Calculated properties

| formula | symmetry | system | functional | remark | change of the net moment by a vacancy [μB] |
|---|---|---|---|---|---|
| lithium metaaluminate | No. 227 | neutral point defect V_O | r²SCAN | - | 0.00 |
| Pt-Bi compound Pt2Bi5 | No. 15 | neutral point defect V_Pt | r²SCAN+rVV10 | - | 0.00 |
| NbO5As | No. 62 | neutral point defect V_O | r²SCAN | - | 0.00 |
| KCuSe (potassium copper selenide) | No. 194 | neutral point defect V_Cu | r²SCAN | - | 0.00 |
| hafnium(IV) nitride | No. 74 | neutral point defect V_N | r²SCAN | - | 0.00 |
| LiDyO2 (lithium dysprosium oxide) | No. 14 | neutral point defect V_O | r²SCAN | 4f moments left out | 0.00 |
| Ba4PoS3 | No. 12 | neutral point defect V_S | r²SCAN+rVV10 | - | 1.03 |
| Si5O25As6 | No. 148 | neutral point defect V_O | r²SCAN | - | 0.00 |
| Li2GaAlO4 (lithium gallium aluminum oxide) | No. 166 | neutral point defect V_Ga | r²SCAN | - | 3 |
| SrHfN2 | P4/nmm | neutral N vacancy | r²SCAN | - | 0.00 |
| HfTi5N5 (hafnium titanium nitride) | No. 12 | neutral point defect V_N | r²SCAN | - | 0.28 |
| Nb4ZnC2 (niobium zinc carbide) | No. 194 | neutral point defect V_C | r²SCAN | - | 0.00 |
| NaZnAl13Te20 (sodium zinc aluminum telluride) | No. 1 | neutral point defect V_Al | r²SCAN | - | 1 |
| MgGaI3 (magnesium gallium iodide) | No. 62 | neutral point defect V_Ga | r²SCAN | - | 1 |
| Mo3P4O14 | No. 2 | neutral point defect V_Mo | r²SCAN+U | - | 2 |
| potassium trimolybdate | No. 15 | neutral point defect V_O | r²SCAN | - | 2 |
| chalcopyrite silver aluminum disulfide | No. 122 | neutral point defect V_Ag | r²SCAN+rVV10 | - | 0.00 |
| Ta2Ir2Sr3KO12 | No. 86 | neutral point defect V_O | GGA-PBEsol | - | 0.58 |
| TaNbC (tantalum niobium carbide) | No. 164 | neutral point defect V_C | r²SCAN | - | 0.00 |
| AgBe2AlO4 (silver beryllium aluminum oxide) | No. 164 | neutral point defect V_O | HSE06 | - | 0.00 |
| La2Ir2O7 (lanthanum iridium oxide) | No. 227 | neutral point defect V_O | r²SCAN | - | 3.05 |
| Pa-Ir-Sn compound PaIrSn | No. 216 | neutral point defect V_Ir | r²SCAN | - | 0.00 |
| CuSi2P3 | No. 9 | neutral point defect V_Cu | r²SCAN | - | 0.00 |
| LiIn5Se8 (lithium indium selenide) | No. 111 | neutral point defect V_In | r²SCAN+rVV10 | - | 1 |
| ZGP | No. 115 | neutral point defect V_Zn | r²SCAN | unsure | 0.00 |
| B2 AlPt | No. 221 | neutral point defect V_Al | r²SCAN | - | 0.00 |
| ReW2La2SrN9 | No. 158 | neutral point defect V_N | r²SCAN | - | 0.00 |
| Si39C41 | No. 5 | neutral point defect V_Si | r²SCAN | - | 0.00 |
| Sn9Cd11Li18SbHS39 | No. 1 | neutral point defect V_Cd | r²SCAN | - | 0.00 |
| NiRh3O8 | Fmmm | neutral O vacancy | r²SCAN+U | - | 0.93 |
| K7BaW8O24 (potassium barium tungsten oxide) | No. 221 | neutral point defect V_O | r²SCAN | - | 0.00 |
| gallium orthoarsenate | No. 13 | neutral point defect V_O | r²SCAN | - | 0.00 |